EAM (force field) gives AuCu4 [I4/m] (remark: without LO-TO splitting) a top zone-centre optical mode of 229 cm^-1. MACE-MPA-0 (machine-learned potential) predicts that ZrTi2VN4 [R-3m] (remark: without LO-TO splitting) has a top zone-centre optical mode of 535 cm^-1. PET-OMat-S (machine-learned potential) predicts that La5RuSn2 [Pbam] (remark: without LO-TO splitting) has a top zone-centre optical mode of 126 cm^-1. PBEsol gives IrRh4In5 [P4/mmm] (remark: without LO-TO splitting) a top zone-centre optical mode of 195 cm^-1. PET-OMat-S (machine-learned potential) gives TiPdNiAu [I-4m2] (remark: without LO-TO splitting) a top zone-centre optical mode of 217 cm^-1. PBEsol gives RhPdBi4 [P4/mmm] (remark: without LO-TO splitting) a top zone-centre optical mode of 133 cm^-1. r2SCAN predicts that Ti2MoMn3 [P4/mmm] (remark: without LO-TO splitting) has a top zone-centre optical mode of 322 cm^-1. LDA predicts that HgTeSe2 [C2/m] (remark: doubtful: it relaxed to a cell whose proportions differ from the given one's by over 8%; without LO-TO splitting) has a top zone-centre optical mode of 207 cm^-1.